| crystal | space group | theory | result | observed |
|---|---|---|---|---|
| monoclinic MgS2Se4Zn5 | Cm, no. 8 | PBEsol | calculated band gap 1.5 eV | - |
| chalcostibite CuS2Sb | - | N12-SX | calculated minimum direct energy gap 1.647 eV | smallest direct gap 1.6 eV (300 K, optical absorption) |